the Mo-Cr-Mn compound Mo₄CrMn₃ (space group P4/mmm, No. 123) (+3% biaxial strain in (001), no Poisson relaxation) was studied in PBEsol, where its net moment equals 0.33 μB per atom.